DFT results

Calculations on oxygen vacancy near the a-ZrO₂/a-Al₂O₃ interface (0.1 Å into the amorphous Al2O3 from interface 1) with HISS (remark: one site in one model; a metastable level in HSE06; a nearby site is lower; a lower state of another sort isn't counted; the same calculation in HSE06 missed its lab check) yield a transition level above valence band of amorphous ZrO2 (0/-1) of 4.99 eV.

With TASK, we obtain for oxygen vacancy near the a-ZrO₂/a-SiO₂ interface (2.0 Å into the amorphous ZrO2 from interface 2, at a site bonded to 3 Zr) (remark: one site in one model; a metastable level in HSE06; the glass itself may hold the carrier; not converged with the cell's size; a lower structure may be missing; the same calculation in HSE06 missed its lab check) a transition level above valence band of amorphous ZrO2 (+2/+1) of 4.56 eV.